DFT results

formula, space group, method, remark, density of states within about 0.2 eV of the Fermi level [states/eV per atom]
tetragonal Y₂Pt₅P₂, "P4/mmm, tetragonal", TM, doubtful, 0.329